Simulation summary

Crystal	Symmetry	Theory	Resistivity times mean free path along worst axis [×10⁻¹⁶ Ω m²]
Ti2Mo2C3 (titanium molybdenum carbide)	C2/m	r²SCAN	14.0